Simulation summary

hydroxylated α-cristobalite SiO2(101) (single silanols, 4.9 OH/nm²), band of the bend of OH bonded to Hf and Si (one mode per cell) at the reacting site after the step Hf-O-H* + SiCl4 → Hf-O-SiCl3* + HCl (earlier: HfCl4 binds at O-H and loses Cl as HCl, then H2O replaces the grafted group's Cl with OH, releasing HCl (three times)), simulation cell of 1.6 nm²; PBEsol (remark: not checked against measurements; a dipole slope is far from the other methods'; the product may have lower forms; rough, from few k-points); IIR per cell (in-plane, x + y) 360 km/mol
Si(110) surface with all other sites capped by H, band of the antisymmetric deformation of SiH3 bonded to Si (2 modes per cell) at the reacting site after the step Si2H6(g) → Si2H5* + H* (at two bonded surface atoms (bare Si and bare Si)), simulation cell of 1.3 nm²; r2SCAN+rVV10 (remark: not checked against measurements; this method's intensities are noisy on Si and Ge, and weak ones by twofold or more; the product may have lower forms); infrared band strength per cell for out-of-plane polarisation 54 km/mol
hydroxylated m-HfO2(-111) with 2.3 terminal and 2.3 bridging OH groups per nm², band of the bend of OH bonded to two Hf (the 2nd highest in wavenumber of 5 such; 2 modes per cell) at the reacting site after the step (O)2HfCl2* + H2O → (O)2HfCl(OH)* + HCl (earlier: HfCl4 binds at O-H and loses Cl as HCl, then the grafted group loses Cl as HCl to another O-H), simulation cell of 1.3 nm²; PBEsol (remark: not checked against measurements; the product may have lower forms; rough, from few k-points); IIR per cell (in-plane, x + y) 290 km/mol
hydroxylated (0001) surface of α-Al2O3 at a bridging OH coverage of 15.3 nm⁻², band of the antisymmetric deformation of CH3 bonded to Si (6 modes per cell) at the reacting site after the step O-H* + SiMe3Cl → O-SiMe3* + HCl, simulation cell of 1.4 nm²; PBEsol (remark: not checked against measurements; the product may have lower forms; rough, from few k-points); IIR per cell (in-plane, x + y) 5.9 km/mol
β-Si3N4(0001) with 6.0 NH2 and 6.0 NH per nm², band of the bend of NH bonded to two Si (mixed with the antisymmetric Si-N stretch of NH bonded to two Si; one mode per cell) at the reacting site after the step N-H* + Hf(NMe2)4 → N-Hf(NMe2)3* + HNMe2, 1.5 nm² cell; r2SCAN+rVV10 (remark: not checked against measurements; the product may have lower forms); infrared band strength per cell for out-of-plane polarisation 23 km/mol
Ge(100)-(2×1), with one OH and one H on each dimer, and every OH on the same side of the row, band of the bend of OH bonded to Ge (3 modes per cell) at the reacting site before the step O-H* + MoO2Cl2 → O-MoO2Cl* + HCl, 1.3 nm² cell; rev-vdW-DF2 (remark: not checked against measurements); infrared band strength per cell for out-of-plane polarisation 92 km/mol
uncovered (0001) face of ruthenium, band of the rock of CH3 bonded to C (mixed with the twist of CH2 bonded to C and S; the higher in wavenumber of 2 such; one mode per cell) at the reacting site after the step EtSH → SEt* + H* (EtSH dissociates at a bond to H), simulation cell of 1.0 nm²; rev-vdW-DF2 (remark: not checked against measurements; the product may have lower forms); infrared band strength per cell for out-of-plane polarisation 0.0 km/mol
AlN(10-10), with one OH on each top Al and one H on each top N, band of the bend of NH bonded to three Al (10 modes per cell), 0.9 nm² cell; rev-vdW-DF2 (remark: not checked against measurements); infrared band strength per cell for out-of-plane polarisation 15 km/mol